{"formula": "PtPd₄Ag₄", "sg": "No. 139", "xc": "PET-OMAD-S (machine-learned potential)", "shear modulus (Hill average) [GPa]": 52.17, "Young's modulus (Hill average) [GPa]": 141.0, "elastic constant C11 [GPa]": 238.2, "elastic constant C12 [GPa]": 98.88, "elastic constant C13 [GPa]": 137.9, "elastic constant C33 [GPa]": 199.9}
{"formula": "ordered Li₀.₅Na₀.₅PbBr₂.₅Cl₀.₅", "sg": "No. 1", "xc": "PET-OMat-S+D3(BJ) (machine-learned potential)", "shear modulus (Hill average) [GPa]": 7.37, "Young's modulus (Hill average) [GPa]": 19.80, "highest zone-centre vibration of the computed cell [cm⁻¹]": 243.2, "energy of mixing from LiNaPb2Cl6 and LiNaPb2Br6 in the R3 structure [meV/atom]": 0.271, "Poisson's ratio (Hill average)": 0.343, "longitudinal speed of sound in a polycrystal [km/s]": 2.508}
{"formula": "WTiSiC₃", "sg": "No. 156", "xc": "PET-OMat-S (machine-learned potential)", "shear modulus (Hill average) [GPa]": 58.23, "Young's modulus (Hill average) [GPa]": 158.6, "elastic constant C11 [GPa]": 295.1, "elastic constant C12 [GPa]": 130.3, "elastic constant C13 [GPa]": 123.8, "elastic constant C33 [GPa]": 382.4}
{"formula": "B₃AlNAs₃", "sg": "No. 38", "xc": "r2SCAN", "shear modulus (Hill average) [GPa]": 113.3, "Young's modulus (Hill average) [GPa]": 268.1, "Poisson's ratio (Hill average)": 0.183, "longitudinal speed of sound in a polycrystal [km/s]": 7.902, "transverse speed of sound in a polycrystal [km/s]": 4.922, "elastic Debye temperature [K]": 682.7}
{"formula": "Fe13Co2Pt", "sg": "P4/mmm", "xc": "EAM (force field)", "shear modulus (Hill average) [GPa]": 81.76, "Young's modulus (Hill average) [GPa]": 214.7, "elastic constant C11 [GPa]": 249.2, "elastic constant C12 [GPa]": 163.9, "elastic constant C13 [GPa]": 162.2, "elastic constant C33 [GPa]": 245.4}
{"formula": "FeCo₂NiPd", "sg": "No. 2", "xc": "EAM (force field)", "shear modulus (Hill average) [GPa]": 51.69, "Young's modulus (Hill average) [GPa]": 140.0, "highest zone-centre vibration of the computed cell [cm⁻¹]": 281.6, "energy of mixing from FeCo2Ni2 and FeCo2Pd2 in the C2/m structure [meV/atom]": 15.01, "Poisson's ratio (Hill average)": 0.354, "longitudinal speed of sound in a polycrystal [km/s]": 4.952}
{"formula": "Ru₂Co₅", "sg": "No. 166", "xc": "PET-OMat-S (machine-learned potential)", "shear modulus (Hill average) [GPa]": 108.1, "Young's modulus (Hill average) [GPa]": 276.9, "elastic constant C11 [GPa]": 399.6, "elastic constant C12 [GPa]": 149.9, "elastic constant C13 [GPa]": 100.5, "elastic constant C33 [GPa]": 392.2}
{"formula": "Ti₂V₆C₄As₃P", "sg": "No. 8", "xc": "PET-OMat-S (machine-learned potential)", "shear modulus (Hill average) [GPa]": 121.3, "Young's modulus (Hill average) [GPa]": 299.7, "highest zone-centre vibration of the computed cell [cm⁻¹]": 641.3, "energy of mixing from TiV3C2P2 and TiV3C2As2 in the P3m1 structure [meV/atom]": 4.303, "Poisson's ratio (Hill average)": 0.235, "longitudinal speed of sound in a polycrystal [km/s]": 7.605}
{"formula": "InAl₂P₂As", "sg": "No. 44", "xc": "HSE06", "shear modulus (Hill average) [GPa]": 42.40, "Young's modulus (Hill average) [GPa]": 107.8, "Poisson's ratio (Hill average)": 0.271, "longitudinal speed of sound in a polycrystal [km/s]": 6.048, "transverse speed of sound in a polycrystal [km/s]": 3.388, "elastic Debye temperature [K]": 395.3}
{"formula": "YMn₃AlGa₃O₁₂", "sg": "No. 148", "xc": "HSE06", "remark": "not the ground state", "shear modulus (Hill average) [GPa]": 119.0, "Young's modulus (Hill average) [GPa]": 303.2, "largest spin moment on one atom [μB]": 3.517, "energy of mixing from YMn3Al4O12 and YMn3Ga4O12 in the Im-3 structure [meV/atom]": 2.977, "Poisson's ratio (Hill average)": 0.275, "longitudinal speed of sound in a polycrystal [km/s]": 8.111}
{"formula": "WSiGe", "sg": "Amm2", "xc": "PET-OMAD-S (machine-learned potential)", "shear modulus (Hill average) [GPa]": 96.17, "Young's modulus (Hill average) [GPa]": 247.6, "highest zone-centre vibration of the computed cell [cm⁻¹]": 342.8, "Poisson's ratio (Hill average)": 0.287, "longitudinal speed of sound in a polycrystal [km/s]": 5.417, "transverse speed of sound in a polycrystal [km/s]": 2.960}
{"formula": "SrAs₂Se₃S", "sg": "No. 1", "xc": "PBEsol", "shear modulus (Hill average) [GPa]": 7.17, "Young's modulus (Hill average) [GPa]": 19.37, "highest zone-centre vibration of the computed cell [cm⁻¹]": 364.4, "energy of mixing from SrAs2S4 and SrAs2Se4 in the P1 structure [meV/atom]": -11.08, "Poisson's ratio (Hill average)": 0.351, "longitudinal speed of sound in a polycrystal [km/s]": 2.662}
{"formula": "V₃Ga₂", "sg": "No. 127", "xc": "PET-OMat-S (machine-learned potential)", "shear modulus (Hill average) [GPa]": 54.41, "Young's modulus (Hill average) [GPa]": 145.9, "elastic constant C11 [GPa]": 192.1, "elastic constant C12 [GPa]": 180.6, "elastic constant C13 [GPa]": 100.4, "elastic constant C33 [GPa]": 233.3}
{"formula": "CuPtSb", "sg": "No. 216", "xc": "PET-OMAD-S (machine-learned potential)", "shear modulus (Hill average) [GPa]": 4.92, "Young's modulus (Hill average) [GPa]": 14.57, "elastic constant C11 [GPa]": 125.9, "elastic constant C12 [GPa]": 122.5, "elastic constant C44 [GPa]": 9.70, "Poisson's ratio (Hill average)": 0.480}
{"formula": "Ba₄MgAgSn₄", "sg": "No. 8", "xc": "PET-OMat-S (machine-learned potential)", "shear modulus (Hill average) [GPa]": 17.78, "Young's modulus (Hill average) [GPa]": 44.52, "highest zone-centre vibration of the computed cell [cm⁻¹]": 219.0, "energy of mixing from Ba2AgSn2 and Ba2MgSn2 in the C2/m structure [meV/atom]": 2.755, "Poisson's ratio (Hill average)": 0.252, "longitudinal speed of sound in a polycrystal [km/s]": 3.136}
{"formula": "Ag₆AsPSe₈", "sg": "No. 6", "xc": "PET-MAD-S 1.6 (machine-learned potential)", "shear modulus (Hill average) [GPa]": 12.31, "Young's modulus (Hill average) [GPa]": 33.46, "highest zone-centre vibration of the computed cell [cm⁻¹]": 390.0, "energy of mixing from Ag3PSe4 and Ag3AsSe4 in the Pmn21 structure [meV/atom]": 1.398, "Poisson's ratio (Hill average)": 0.359, "longitudinal speed of sound in a polycrystal [km/s]": 3.104}
{"formula": "BaTaO3", "sg": "Pm-3m", "xc": "MACE-MPA-0 (machine-learned potential)", "shear modulus (Hill average) [GPa]": 72.08, "Young's modulus (Hill average) [GPa]": 188.4, "elastic constant C11 [GPa]": 297.0, "elastic constant C12 [GPa]": 95.17, "elastic constant C44 [GPa]": 57.40, "Poisson's ratio (Hill average)": 0.307}
{"formula": "Ge₂SbTe₄", "sg": "No. 12", "xc": "PET-OMat-S (machine-learned potential)", "shear modulus (Hill average) [GPa]": 11.35, "Young's modulus (Hill average) [GPa]": 30.01, "Poisson's ratio (Hill average)": 0.323, "longitudinal speed of sound in a polycrystal [km/s]": 2.723, "transverse speed of sound in a polycrystal [km/s]": 1.394, "elastic Debye temperature [K]": 147.1}
{"formula": "Sc₂Ir₃Ga", "sg": "No. 164", "xc": "PET-MAD-S 1.6 (machine-learned potential)", "shear modulus (Hill average) [GPa]": 83.98, "Young's modulus (Hill average) [GPa]": 219.2, "elastic constant C11 [GPa]": 310.4, "elastic constant C12 [GPa]": 134.3, "elastic constant C13 [GPa]": 117.8, "elastic constant C33 [GPa]": 329.5}
{"formula": "Mg₂Cr₂O₇", "sg": "No. 12", "xc": "PET-OMat-S (machine-learned potential)", "shear modulus (Hill average) [GPa]": 49.02, "Young's modulus (Hill average) [GPa]": 127.8, "Poisson's ratio (Hill average)": 0.303, "longitudinal speed of sound in a polycrystal [km/s]": 7.266, "transverse speed of sound in a polycrystal [km/s]": 3.862, "elastic Debye temperature [K]": 558.8}
{"formula": "FeTa₂S₆", "sg": "No. 8", "xc": "r2SCAN+D3(BJ)", "shear modulus (Hill average) [GPa]": 30.03, "Young's modulus (Hill average) [GPa]": 75.68, "Poisson's ratio (Hill average)": 0.260}
{"formula": "Cs4Au2Cu2TeSe2S", "sg": "P1", "xc": "HSE06", "shear modulus (Hill average) [GPa]": 5.32, "Young's modulus (Hill average) [GPa]": 14.04, "energy of mixing from Cs2AuCuTeSe and Cs2AuCuSeS in the Cm structure [meV/atom]": 3.871, "Poisson's ratio (Hill average)": 0.318, "longitudinal speed of sound in a polycrystal [km/s]": 2.059, "transverse speed of sound in a polycrystal [km/s]": 1.063}
{"formula": "ordered IrI₂.₅Br₀.₅", "sg": "No. 8", "xc": "rVV10", "shear modulus (Hill average) [GPa]": 12.41, "Young's modulus (Hill average) [GPa]": 31.85, "highest zone-centre vibration of the computed cell [cm⁻¹]": 179.2, "energy of mixing from IrI3 and IrBr3 in the C2/m structure [meV/atom]": 4.066, "Poisson's ratio (Hill average)": 0.283}
{"formula": "NaLa₂TlSe₃S", "sg": "No. 6", "xc": "PET-OMat-S (machine-learned potential)", "shear modulus (Hill average) [GPa]": 18.21, "Young's modulus (Hill average) [GPa]": 46.24, "highest zone-centre vibration of the computed cell [cm⁻¹]": 205.4, "energy of mixing from NaLa2TlSe4 and NaLa2TlS4 in the P2/m structure [meV/atom]": -1.547, "Poisson's ratio (Hill average)": 0.269, "longitudinal speed of sound in a polycrystal [km/s]": 3.308}